Simulation summary

Compound; Symmetry; Method; Remark; Result
NiPd2; I4/mmm; DFT (r2SCAN); -; "highest magnetic moment on any atom 1.08 μB; saturation magnetization 0.46 T; absolute value of the spin polarization at EF 73 %; energy of the lowest non-ferromagnetic order relative to the ferromagnetic state 27 meV per magnetic atom"
GdMgGa; P-62m; DFT (r2SCAN); the magnetic order is undecided; "highest magnetic moment on any atom 7.20 μB; saturation magnetization 0.00 T; absolute value of the spin polarization at EF 0.00 %; energy of the lowest non-ferromagnetic order relative to the ferromagnetic state -30 meV per magnetic atom"
Ti7NbV16O32; I-42m; r2SCAN+U; -; "highest magnetic moment on any atom 2.14 μB; saturation magnetization 0.02 T; energy of the lowest non-ferromagnetic order relative to the ferromagnetic state -205 meV per magnetic atom"
NbFeSi2; Pbam; DFT (r2SCAN); -; "highest magnetic moment on any atom 1.41 μB; saturation magnetization 0.00 T; absolute value of the spin polarization at EF 0.00 %; energy of the lowest non-ferromagnetic order relative to the ferromagnetic state -13 meV per magnetic atom"
CeNiPb; Pnma; DFT (r2SCAN); -; "highest magnetic moment on any atom 0.92 μB; saturation magnetization 0.00 T; absolute value of the spin polarization at EF 0.00 %; energy of the lowest non-ferromagnetic order relative to the ferromagnetic state -4 meV per magnetic atom"
Ce2Zn; I4/mmm; DFT (r2SCAN); -; "highest magnetic moment on any atom 1.14 μB; saturation magnetization 0.40 T; absolute value of the spin polarization at EF 52 %; energy of the lowest non-ferromagnetic order relative to the ferromagnetic state 7 meV per magnetic atom"
La24Ga7VO48; Cm; r2SCANh; the magnetic order is undecided; "highest magnetic moment on any atom 1.43 μB; saturation magnetization 0.02 T"
Ba2MnZn2As2O2; I4/mmm; DFT (r2SCAN); the magnetic order is undecided; "highest magnetic moment on any atom 3.99 μB; saturation magnetization 0.00 T; absolute value of the spin polarization at EF 0.00 %; energy of the lowest non-ferromagnetic order relative to the ferromagnetic state -3 meV per magnetic atom"
Y2S; P4/nmm; DFT (r2SCAN); -; "highest magnetic moment on any atom 0.12 μB; saturation magnetization 0.00 T; absolute value of the spin polarization at EF 0.00 %; energy of the lowest non-ferromagnetic order relative to the ferromagnetic state -7 meV per magnetic atom"
Co4In13; C2/m; DFT (r2SCAN); the magnetic order is undecided; "highest magnetic moment on any atom 1.54 μB; saturation magnetization 0.06 T; absolute value of the spin polarization at EF 5 %"
Sc6Zr2N; P-3m1; DFT (r2SCAN); -; "highest magnetic moment on any atom 0.72 μB; saturation magnetization 0.31 T; absolute value of the spin polarization at EF 76 %"
TbCo2Ge2; I4/mmm; DFT (r2SCAN); 4f moments left out; "highest magnetic moment on any atom 0.93 μB; saturation magnetization 0.00 T; absolute value of the spin polarization at EF 0.00 %; energy of the lowest non-ferromagnetic order relative to the ferromagnetic state -31 meV per magnetic atom"
Na3Fe5O9; C2/c; r2SCAN+rVV10; -; "highest magnetic moment on any atom 3.81 μB; saturation magnetization 0.00 T; energy of the lowest non-ferromagnetic order relative to the ferromagnetic state -374 meV per magnetic atom"
Ag2CuCoO4; P2/m; r2SCAN+U; -; "highest magnetic moment on any atom 0.96 μB; saturation magnetization 0.00 T; energy of the lowest non-ferromagnetic order relative to the ferromagnetic state -39 meV per magnetic atom"
VFe14Ge; Pm-3m; DFT (r2SCAN); -; "highest magnetic moment on any atom 2.73 μB; saturation magnetization 2.04 T; absolute value of the spin polarization at EF 29 %"
Hf2IrN2; I4/mmm; DFT (r2SCAN); -; "highest magnetic moment on any atom 1.13 μB; saturation magnetization 0.00 T; absolute value of the spin polarization at EF 0.00 %; energy of the lowest non-ferromagnetic order relative to the ferromagnetic state -4 meV per magnetic atom"